Computed values

binary-encounter-Bethe (BEB) theory on G0W0 levels//ωB97X-D3(BJ) gives gaseous MnO(OH)2 (name: dihydroxooxomanganese) (remark: not checked against measurements) a peak total electron-impact ionisation cross-section of 9.11 Å² and an electron energy at the peak of the ionisation cross section of 100 eV.
r²SCAN+rVV10 predicts that the ligand transfer F* + AlH(CH3)2 → H* + AlF(CH3)2, which hands H to a top Al atom (originally bonded to 5 F) on alpha-AlF3 (01-12), 5-fold coordinated site (1.92 nm² cell) (remark: the saddle may be that of another motion) has a hydrogen-aluminum distance in the transition-state geometry, for the bond that forms of 3.30 Å, an aluminum-fluorine distance in the transition-state geometry, for the bond that forms of 3.51 Å, a r(Al-H) at the TS, bond broken of 1.72 Å, a F-Al distance at the transition state, a bond that the reaction breaks, shorter of two of 1.65 Å, a F-Al distance at the transition state, a bond that the reaction breaks, longer of two of 3.06 Å and a lower bound on the imaginary frequency of the transition state of 72 1/cm.
r2SCAN meta-GGA gives an Rh atom dissolved interstitially in amorphous Al3O3N (charge -1, mean over cells' lowest sites) (remark: this method missed its lab check; a learned potential made the glass) a shortest interatomic distance from Rh of 2.09 Å.
DFT (PBEsol) predicts that Pd/Mo(110), single adatom at a close-packed step has an energy change for attachment to the step from the lower terrace, relative to the terrace site of -0.424 eV.
ωB97M-V//ωB97X-D3(BJ) gives the gas-phase dissociation YH(OiPr)2⁺ (rearranged) → Y(OiPr)2 + H⁺ (remark: not checked against measurements) an E_diss at 0 K of 9.31 eV.
r2SCAN meta-GGA gives monoclinic (P21/c) HfO2 with Si on 3.12% of the cation sites and Ce on 3.12% of the cation sites (stress-free, one quasi-random Hf30SiCeO64 cell) (remark: not checked against measurements) an energy relative to the polar orthorhombic Pca2_1 phase of -53.9 meV per formula unit.
PBEsol on r²SCAN geometries gives a Re_Au center in cubic Au-Al compound AuAl2 (#225) (rich limits set by the pure elements or spontaneous vacancies, ignoring other compounds) (remark: not checked against measurements) a dissolution energy of Re from bulk Re (Au-rich) of 2.23 eV and a dissolution energy of Re from bulk Re (Al-rich) of 0.87 eV.
r²SCAN+rVV10 gives magnesium-doped TiO2 anatase with interstitial hydrogen (1 Mg in place of Ti and 2 H_int in 16 formula units) (lowest arrangement found, stress-free, space group P1, the ideal anatase cell's axes a ≤ b) (remark: this method missed its lab check) a fraction of the c-axis ionic permittivity due to the soft mode of 0.16.